Simulation summary

Compound	System	Method	Remark	Nuclear quadrupole coupling constant C_Q of ¹⁷O [MHz]
low-density amorphous InGaZnO₄ (5.53 g/cm³)	O atom (bonded to 2 In and 1 Zn; to 2 In and 2 Zn without the defect; 3.00 Å from the defect) at interstitial H (charge -1; as H on metal; nearest metals In at 1.7 Å, Ga at 2.9 Å, In at 2.9 Å, Ga at 3.4 Å and Ga at 3.5 Å)	HSE06 on r2SCAN geometries	such values missed their lab check; a learned potential made the glass; usually not the lowest form at this charge; includes a lasting rearrangement of the glass	5.25